With SevenNet-0 (machine-learned potential), we obtain for the Sr_Rb defect in Cs₂RbAlCl₆ [Fm3̄m] (1/4 substitution) a substitution energy of -2.05 eV.
Calculations on the Na_Hf defect in ordered Hf₀.₅Zr₀.₅N [P6̄m2] (1/9 substitution) with SevenNet-l3i5 (machine-learned potential) yield a substitution energy of 3.28 eV.
Calculations on the Hf_Sc defect (11-fold site) in Sc₆RuP₂ [P31m] (1/18 substitution) with r2SCAN+SOC (remark: doubtful: it includes the strain energy of another functional's geometry) yield a substitution energy of 0.30 eV.
With PBEsol, we obtain for the In_Ga defect in LaCo₃Ga₂ [P6/mmm] (1/12 substitution) a substitution energy of 1.06 eV.
With MACE-MPA-0 (machine-learned potential), we obtain for the Mg_Cd defect in chalcopyrite CdSnAs₂ [I4̄2d] (1/8 substitution) a substitution energy of -0.69 eV.
With PET-OMAD-S (machine-learned potential), we obtain for the As_Ge defect (next to 3 Ge, 5 Mo and 2 Si) in Mo₃Ge₄Si₂ [C2/m] (1/12 substitution) a substitution energy of 0.20 eV.
With LDA, we obtain for Pb substituting for Sb in stibioclaudetite (SbAsO3) [P21/c] (1 in 8) (remark: doubtful: it includes the strain energy of another functional's geometry) a substitution energy of 1.10 eV.
Calculations on the Cu_Ag defect (site 2 of 4) in AgAl [Fmm2] (1/12 substitution) with PBEsol (remark: doubtful: it relaxed to a cell whose proportions differ from the given one's by over 8%) yield a substitution energy of 0.00 eV.
With r2SCAN, we obtain for the Mo_Fe defect in ScFeAl₅ [P4/mmm] (1/4 substitution) a substitution energy of 1.23 eV.
Calculations on Co substituting for Mg in MgVO3 [Cmcm] (1 in 6) with r2SCAN yield a substitution energy of 4.00 eV.
With r2SCAN+SOC, we obtain for Sn substituting for Nb in A15 Nb3Ge [Pm-3n] (1 in 24) a substitution energy of 0.40 eV.
With r2SCAN, we obtain for the Sn_Ge defect in Ti₅Ge₃ [P3̄1m] (1/18 substitution) a substitution energy of 1.23 eV.
With r2SCAN, we obtain for the S_Se defect (site 2 of 4) in TlSbSe₂ [P1] (1/24 substitution) a substitution energy of 0.00 eV.
Calculations on the F_N defect (next to 4 Hf and 2 Zr) in ordered Hf₀.₂Zr₀.₆Ti₀.₂N [I4mm] (1/25 substitution) with PBEsol yield a substitution energy of 0.92 eV.
Calculations on the Cu_Ca defect (site 2 of 2) in Ca₂ScAgTe₄ [P2/m] (1/8 substitution) with vdW-DF-C09 (remark: doubtful: it includes the strain energy of another functional's geometry) yield a substitution energy of 4.11 eV.
With r2SCAN, we obtain for Al substituting for Pb (site 3 of 5) in Pb5CdSe3Te3 [Pmm2] (1 in 10) a substitution energy of 0.60 eV.
Calculations on the Li_Na defect in NaVO₂F₂ [P2₁] (1/4 substitution) with HSE06 (remark: doubtful: it includes the strain energy of another functional's geometry) yield a substitution energy of -0.06 eV.
With PBEsol, we obtain for Ga substituting for Si in SrPdAuSi2 [I-4m2] (1 in 10) a substitution energy of 0.07 eV.
With PET-OMat-S (machine-learned potential), we obtain for the Se_S defect in CaCu₂GeS₄ [I4̄2m] (1/16 substitution) a substitution energy of 0.27 eV.
With r2SCAN, we obtain for Cd substituting for Zn (site 2 of 3) in HgZn3Se2Te2 [R3m] (1 in 12) a substitution energy of -0.06 eV.
Calculations on the Sb_S defect (next to 2 Cr) in LaCrS₃ [Pnma] (1/24 substitution) with BEEF-vdW (remark: doubtful: it includes the strain energy of another functional's geometry) yield a substitution energy of 2.83 eV.
With HSE06, we obtain for the Br_O defect (4-fold site) in Cd₂SnO₄ [Pbam] (1/16 substitution) a substitution energy of 3.38 eV.
With PET-OMAD-S (machine-learned potential), we obtain for the Te_Se defect (3-fold site) in Co₄InSe₈ [I4̄m2] (1/16 substitution) a substitution energy of 0.28 eV.
Calculations on the Sc_Ca defect in ordered Ba₀.₅Sr₀.₂₅Ca₀.₂₅ [F4̄3m] (1/8 substitution) with HSE06 (remark: doubtful: it includes the strain energy of another functional's geometry) yield a substitution energy of 1.17 eV.